Calculated properties

Ba2SO (P-4m2) by hybrid DFT (HSE06) => energy relative to the composition-weighted average of BaO and BaS in their F-43m forms 56.29 meV/atom